Computed values

Crystal  Case  Method  Remark  E_a from the adsorbed reactant [eV]
reaction Sc(acac)3* → Sc(acac)2* + acac* on Al/Sc-terminated Al3Sc(111) precovered with 10.3 Sc per nm²  2.03 nm² cell, acac: acetylacetonate  optB88-vdW//rev-vdW-DF2  the same calculation in rev-vdW-DF2 missed its lab check on clean surfaces' barriers; the surface itself rearranges; it may split as it lands; the saddle has no imaginary mode on a rigid slab  0.40